Compound; System; Method; Remark; Result
amorphous In-Zn oxide (In:Zn = 1:2); Zn atom (bonded to 4 O at 1.90 to 2.00 Å), defect-free, quenched sample 6; r2SCAN with semicore states; "such values missed their lab check; a learned potential made the glass"; ⁶⁷Zn C_Q 25.3 MHz
amorphous Ga-Zn oxide (Ga:Zn = 1:1); "Zn atom (bonded to 4 O and 1 H; to 4 O without the defect; 1.71 Å from the defect) at an O vacancy holding one H (charge -1; as H on metal; the missing O was bonded to 2 Ga and 1 Zn; nearest metals Zn at 1.7 Å, Ga at 1.9 Å, Zn at 2.5 Å, Zn at 3.0 Å and Ga at 3.1 Å)"; HSE06 on r2SCAN geometries; "such values missed their lab check; a learned potential made the glass; metals trap two of the electrons; includes a lasting rearrangement of the glass; the sign means little, as η is near 1"; ⁶⁷Zn C_Q -22.0 MHz
amorphous In-Zn oxide (In:Zn = 1:5); "Zn atom (bonded to 4 O; 2.23 Å from the defect) at interstitial H (charge +1; as a hydroxyl; nearest metals Zn at 2.2 Å, Zn at 2.4 Å, Zn at 2.6 Å, Zn at 2.7 Å and In at 2.8 Å)"; LAK on r2SCAN geometries; "such values missed their lab check; a learned potential made the glass"; ⁶⁷Zn C_Q -13.0 MHz
a-InGaZnO (In:Ga:Zn = 1:1:2); "Zn atom (bonded to 4 O; 2.85 Å from the defect) at an O vacancy with one H 2.2 Å away (charge -1; as H on metal; the missing O was bonded to 2 Ga and 1 Zn; the metals nearest to the vacant site are Ga at 1.6 Å, Zn at 1.7 Å, Ga at 2.7 Å, Zn at 3.1 Å and Zn at 3.2 Å)"; LAK on r2SCAN geometries; "such values missed their lab check; a learned potential made the glass; metals trap two of the electrons, and in HSE06 such forms are almost never as stable as charge +1; includes a lasting rearrangement of the glass"; ⁶⁷Zn C_Q -25.0 MHz
amorphous Ga-Zn-O with Ga:Zn = 1:5; "Zn atom (bonded to 4 O; 2.52 Å from the defect) at an O vacancy holding one H (charge +1; as H on metal; the missing O was bonded to 1 Ga and 3 Zn; nearest metals Ga at 1.8 Å, Zn at 2.0 Å, Zn at 2.5 Å, Zn at 2.7 Å and Ga at 3.2 Å)"; HSE06 on r2SCAN geometries; "such values missed their lab check; a learned potential made the glass"; ⁶⁷Zn C_Q 29.2 MHz
a-InGaZnO (In:Ga:Zn = 1:3:6); "Zn atom (with a share of the trapped electrons; neighbours O at 1.93, 2.06 and 2.09 Å; nearest metal Ga at 2.47 Å; 1.67 Å from the defect) at an O vacancy holding one H (charge -1; as H on metal; the missing O was bonded to 1 Ga and 3 Zn; nearest metals Zn at 1.7 Å, Ga at 1.8 Å, Zn at 2.1 Å, Zn at 2.1 Å and Ga at 3.4 Å)"; r2SCAN meta-GGA; "such values missed their lab check; a learned potential made the glass; it may ionize in a larger cell; metals trap two of the electrons, and in HSE06 such forms are almost never as stable as charge +1"; "⁶⁷Zn C_Q 14.6 MHz; quadrupole asymmetry parameter η 0.12"
amorphous In-Zn-O with In:Zn = 1:3; "Zn atom (bonded to 4 O; 3.88 Å from the defect) at an O vacancy holding one H (charge +1; as H on metal; the missing O was bonded to 3 In and 1 Zn; nearest metals In at 2.0 Å, In at 2.3 Å, Zn at 2.6 Å, In at 2.7 Å and In at 3.6 Å)"; LAK on r2SCAN geometries; "such values missed their lab check; a learned potential made the glass; the sign means little, as η is near 1"; ⁶⁷Zn C_Q 23.3 MHz
a-InGaZnO (In:Ga:Zn = 5:1:3); Zn atom (bonded to 5 O at 2.00 to 2.17 Å), non-defective cell, melt-quench realization 5; r2SCAN with semicore states; "such values missed their lab check; a learned potential made the glass"; ⁶⁷Zn C_Q -21.5 MHz
a-InGaZnO (In:Ga:Zn = 1:2:1); "Zn atom (bonded to 4 O and 1 H; to 4 O without the defect; 2.20 Å from the defect) at an O vacancy holding two H (charge 0; as two H on metals; the missing O was bonded to 2 Ga and 1 Zn; nearest metals Ga at 1.7 Å, Zn at 2.6 Å, Ga at 2.6 Å, Ga at 3.1 Å and Ga at 3.1 Å)"; LAK on r2SCAN geometries; "such values missed their lab check; a learned potential made the glass; includes a lasting rearrangement of the glass; the sign means little, as η is near 1"; ⁶⁷Zn C_Q -34.0 MHz
a-InGaZnO (In:Ga:Zn = 1:1:4); Zn atom (bonded to 4 O at 1.96 to 2.07 Å), non-defective cell, melt-quench realization 6; r2SCAN with semicore states; "such values missed their lab check; a learned potential made the glass"; ⁶⁷Zn C_Q 13.7 MHz
amorphous Ga-Zn-O with Ga:Zn = 2:1; "Zn atom (bonded to 4 O; 2.34 Å from the defect) at interstitial H (charge -1; as a hydroxyl; nearest metals Zn at 2.3 Å, Ga at 2.4 Å, Ga at 2.5 Å, Ga at 2.7 Å and Ga at 2.8 Å)"; LAK on r2SCAN geometries; "such values missed their lab check; a learned potential made the glass; metals trap two of the electrons; includes a lasting rearrangement of the glass"; ⁶⁷Zn C_Q -16.8 MHz
amorphous In-Zn-O with In:Zn = 1:1; "Zn atom (bonded to 4 O; 3.50 Å from the defect) at interstitial H (charge -1; as H on metal; nearest metals Zn at 1.6 Å, Zn at 1.7 Å, In at 3.3 Å, Zn at 3.5 Å and In at 3.6 Å)"; LAK on r2SCAN geometries; "such values missed their lab check; a learned potential made the glass; usually not the lowest form at this charge; the sign means little, as η is near 1"; ⁶⁷Zn C_Q -14.1 MHz